DFT results

At the PBEsol on HSE06 geometries level, Mo on C's site in C [Fd-3m] (charge 0, spin 1, about Td symmetry) shows a net spin on all the C atoms of 0.63 electrons and a net spin on all the Mo atoms of 1.37 electrons.
According to r²SCAN on HSE06 geometries, a Pt_Si center in 3C-SiC (3C phase, 0 charge state, spin-1 state, near-Cs symmetry) (remark: the ground state is unsure) has a net spin on all the C atoms of 1.10 electrons, a net spin on all the Pt atoms of 0.55 electrons and a net spin on all the Si atoms of 0.35 electrons.